At the SOGGA level, Co replacing Cu (next to 2 Cu, 6 Ni and 4 Sn) in Cu3Ni3Sn2 (space group Pmmm, #47) (substitution level 1/12) shows a density of states within about 0.4 eV of the Fermi level of 0.578 states/eV per atom and a spin polarisation near the Fermi level of -3.58 %.

At the HSE06 level, Zr replacing Y in Cu4Y (space group Fmmm, #69) (substitution level 1/6) shows a density of states within about 0.4 eV of the Fermi level of 0.377 states/eV per atom.

At the HISS level, In replacing Sn in Ba3NSn (space group Pm-3m, #221) (substitution level 1/8) shows a density of states within about 0.4 eV of the Fermi level of 0.961 states/eV per atom.

According to LDA, BiRh4Sb3Sr2 (space group C222, #21) has a density of states within about 0.4 eV of the Fermi level of 0.699 states/eV per atom.

According to r2SCAN+SOC, a neutral vacancy on the Al sublattice (site 4 of 4) in Al8Ca3La (space group R3m, #160) (calculated in a cell of 48 atoms) has a density of states within about 0.4 eV of the Fermi level of 0.480 states/eV per atom.

According to HSEsol, Cd substituting for In in Mg6PtIn2 (space group P31m) (1 in 12) has a density of states within about 0.4 eV of the Fermi level of 0.307 states/eV per atom.

According to GGA-PBEsol, Y replacing In (site 1 of 2) in super-Cmcm indium antimonide (substitution level 1/12) has a density of states within about 0.4 eV of the Fermi level of 0.394 states/eV per atom.

According to LDA, Ba3O9Pb2Sc (space group P-3m1, #164) has a density of states within about 0.4 eV of the Fermi level of 0.683 states/eV per atom.